vacuum-separated ZrO2 (-111) slab containing 8 cation layers and constructed from the monoclinic structure (space group P21/c), equilibrium in-plane lattice, per-area values based on the as-cut area, adsorbate-free by LDA on r²SCAN+rVV10 geometries (remark: not checked against measurements) => surface energy γ (mean of both faces) 1.21 J m-2, total energy relative to the bulk m-phase (P21/c) 210.1 meV per cation, absolute difference in E_vac between the top and bottom surfaces 0.00 eV
substrate-free TiO2 film (tetragonal rutile, P42/mnm) with (110) orientation and 4 layers of cations, cell: 2×1, cell area: 38 Å², NH3 uptake: 1 per face per cell by r²SCAN+rVV10 (remark: not checked against measurements) => surface energy γ (mean of both faces, relative to the crystal and free NH3 at 0 K) 0.32 J m-2